First-principles data

DFT-r2SCAN predicts that the (10-2) surface of Ca16Si14BAsN32 [P2] (remark: may be polar) has a surface formation energy of 1.56 J m-2. r²SCAN+rVV10 predicts that a (100) slab of cubic NF3 [I-43d] has a surface formation energy of 0.09 J m-2. DFT-r2SCAN predicts that a (103) slab of tetragonal ZnGa2Te4 [I-42m] has a surface formation energy of 0.33 J m-2. DFT-r2SCAN predicts that the (100) surface of Rh5Si3 [Pbam] has a surface formation energy of 1.98 J m-2.